First-principles data

According to PBE+D3(BJ), ReSSe [#187] has an atomic volume of 18 Å³ per atom. At the DFT (PBE) level, W2MoReS8 [#156] (uniaxial [11-20] strain of +2.4%) shows a calculated energy gap of 0.0 eV.